DFT results

baddeleyite-type hafnium dioxide, vacancy–sulfur complex (Vac_O–S_O)
functional: DFT-HSE06
remark: S_O–v_O(+6) is lower with its parts further apart; S_O–v_O(+6) has rearranged away from the named sites; S_O–v_O(+6) may not be converged; the host may rearrange around S_O–v_O(+6); a level of S_O–v_O may be missing
metastable charge-state transition level (6+/5+) referenced to the VBM: 1.30 eV
metastable charge-state transition level (6+/5+) under the CBM: 4.39 eV

sapphire (aluminium oxide), germanium–fluorine complex (Ge_Al–F_O)
functional: DFT-r2SCAN
metastable charge-state transition level (2+/1+) referenced to the VBM: 4.00 eV
metastable charge-state transition level (1+/0) referenced to the VBM: 3.60 eV
metastable acceptor ionization energy (0/1−): 6.71 eV
metastable charge-state transition level (1−/2−) referenced to the VBM: 6.49 eV

monoclinic zirconium oxide (space group P2₁/c, no. 14), vacancy–tantalum complex (Vac_Zr–Ta_Zr)
functional: PBE0
remark: the host may rearrange around Ta_Zr–v_Zr(0)
metastable acceptor ionization energy (0/1−): 2.24 eV